DFT results

tetragonal AgIn5Se8 [#111] / HSE06 + SOC / undoped electrical conductivity over relaxation time along the a axis at 600 K: 0.00011 ×10¹⁸ per Ω m s / ratio of c-axis electrical conductivity to relaxation time at 600 K without doping: 8.6e-05 ×10¹⁸ per Ω m s
Ba3Rh(CN)3 [P63/m], at 300 K / r2SCAN / upper cut-off frequency enclosing 50% of the integrated spectral thermal conductivity κ(ω) for 100 nm grains: 51 cm^-1
orthorhombic TmPtSi [#62] / r2SCAN / Pt-site V_zz: 16.8 ×10²¹ V/m² / electric field gradient asymmetry η at the platinum nucleus: 0.18
monoclinic Nd2MgTiO6 [#14] / r2SCAN / Fröhlich coupling constant α for holes: 4.25 / hole-polaron binding energy E_b: 335 meV
hexagonal Hf2CrB6 [#191] / r²SCAN + SOC / m_orb(Hf) for M ∥ c: -0.003 Bohr magnetons / μ_orb of Hf (spins ∥ a): -0.005 Bohr magnetons / μ_orb of Cr (spins ∥ a): 0.004 Bohr magnetons
a-Al20La20O60, gold at an interstitial site (Au_i), mean over sites / HSE06 (remark: this method failed its lab check; a learned potential made the glass; only 2 of 6 sites gave a value) / U_eff (q = +2): -0.18 eV
CoNi2AuN [P4/mmm] / r²SCAN + SOC / magnetic anisotropy energy density: 3.17 MJ/m³ / MAE: 1.1 meV per magnetic atom / anisotropy field: 16 T / κ (magnetic hardness): 4.02 / theoretical (BH)_max: 49 kJ/m³
monoclinic Sr5Fe4MoO15 [#12] / r²SCAN + SOC / magnetic anisotropy energy density: 0.012 MJ/m³ / MAE: 0.0057 meV per magnetic atom
orthorhombic Sr3LaCr2O8 [#38] / r²SCAN+U shifted to the HSE06 gap / direct absorption coefficient at 589 nm: 29 per μm
orthorhombic Gd2YMg3Pd2Au [#38] / r2SCAN / Au-site V_zz: 7.03 ×10²¹ V/m² / electric field gradient asymmetry η at the gold nucleus: 0.19
tetragonal Ba2SrCaAu [#123], Au-197 Moessbauer spectrometry / r2SCAN / QS(Au): -1.30 mm/s / Au-site V_zz: -12.2 ×10²¹ V/m² / electric field gradient asymmetry η at the gold nucleus: 0.00
tetragonal Y4Ir [#87], Ir-193 Moessbauer spectrometry / r2SCAN / QS(Ir): 0.88 mm/s / Ir-site V_zz: 5.69 ×10²¹ V/m² / electric field gradient asymmetry η at the iridium nucleus: 0.00
MgSO4·H2O [C2/c], Sm on Mg's site / r²SCAN with HSE06 band edges (remark: 4f levels left out) / (1-/3-) defect level below the bottom of the conduction band: 2.03 eV
SrFePtO6 [P312] / r2SCAN / antiferromagnetic ordering temperature: 40 K / molecular-field ordering temperature: 140 K / Weiss temperature: -56 K / energy span of the magnon dispersion: 143 meV / maximum spin-wave velocity: 10 km/s / lowest magnon velocity: 4.3 km/s
rhombohedral Ti2NbFe9 [#166] / r²SCAN + SOC / m_orb(Ti) for M ∥ c: -0.018 Bohr magnetons / μ_orb of Ti (spins ∥ a): -0.021 Bohr magnetons / μ_orb of Nb (spins ∥ a): -0.007 Bohr magnetons
orthorhombic Er2Au [#62] / r2SCAN / Au-site V_zz: -18.0 ×10²¹ V/m² / electric field gradient asymmetry η at the gold nucleus: 0.91 / magnitude of e²qQ/h at the Au site: 238 MHz / highest Au NQR frequency: 135 MHz